| crystal | symmetry | case | theory | remark | result |
|---|---|---|---|---|---|
| intermetallic W5Ag(100) slab | No. 65 | thickness t = 9.1 Å | HISS | doubtful: it includes the strain energy of another functional's geometry | surface energy 3.2 J/m^2 |
| Mg3Hf2TiN6 | C2/m | (100) surface, 13.2 Å film | r2SCAN | - | electron affinity 2.8 eV |
| Sr2SeBr2 | R-3m | - | HLE17 | - | computed smallest direct gap 4.663 eV |
| vanadium molybdenum boride (V2MoB6) | No. 191 | point defect Vac_Mo (q = 0), 54-atom simulation cell | AM05 | - | electronic density of states near the Fermi level (within about 0.4 eV) 0.415 states/eV per atom |